DFT results

amorphous SiCN:H with a hydrogen content of 21 at.% (simulation cell Si46N32C26H28), reaction Si-H + HF → Si-F + H2 of one molecule with one Si-H bond, lowest located in a site search for this bond type / r2SCAN+rVV10 (remark: this method missed its lab check on reaction energies; the glass is a bond-switching model; this glass's gap and easiest reactions may be those of defects) / reaction energy (relative to the gas-phase molecule and pristine glass, by-product in the gas phase, negative if exothermic): -1.64 eV
amorphous SiBCN with 8% H (modelled as Si28B24N54C8H10), reaction Si-C + NH3 → Si-NH2 + H-C of one molecule with one Si-C bond, at one 1.82 Å bond picked as typical, with the attacked Si bonded to 3 N and 1 C, and the leaving C to 2 B and 2 Si at angles of 104°, 111° and 119° to the bond / r2SCAN on r2SCAN+rVV10 geometries (remark: the same calculation in r2SCAN+rVV10 missed its lab check on reaction energies; the glass is a bond-switching model; other bonds change too; this glass's gap and easiest reactions may be those of defects) / E(product) − E(empty glass) − E(free molecule): 6.78 eV
the reaction Al(N(CH3)2)I2* → Al(N(CH3)2)I* + I* on Al-terminated Al3Ti(110) / r2SCAN+rVV10//rev-vdW-DF2 (remark: this method puts whole depositions too far uphill) / reaction energy for separately adsorbed reactants and products: 0.00 eV
CH2C(C)C(ads) → CHC(C)C(ads) + H(ads) on the Ni(111) surface / r2SCAN+rVV10//rev-vdW-DF2 (remark: not checked against measurements) / reaction energy for separately adsorbed reactants and products: 0.41 eV